First-principles data

Calculations on the (110) surface of Mg2CdO3 (I4/mmm) (4.4 Å film) with DFT (PBE) yield an ionization potential of 4.57 eV.